Simulation summary

SrRhPdSb2 (P4/nmm)
functional: r2SCAN
CIE L*: 73
CIELAB a*: 5
CIELAB yellow-blue coordinate b*: 19
colour coordinate C* (CIELAB): 19

Rb2LiNiF6 (I4/mmm)
functional: HSE06
computed smallest direct gap: 3.29 eV

Sr4Pt2Ag (Cm)
functional: r2SCAN
Sr 4d projected DOS at the Fermi level (states/eV per Sr atom): 0.35
Pt 5d projected DOS at the Fermi level (states/eV per Pt atom): 0.072
Ag 4d projected DOS at the Fermi level (states/eV per Ag atom): 0.014

AgCrSnS4 (Imma)
functional: r2SCAN shifted to the HSE06 gap
a-axis refractive index at 589 nm: 3.24
nb(589 nm): 3.33
n (E ∥ c, λ = 589 nm): 3.40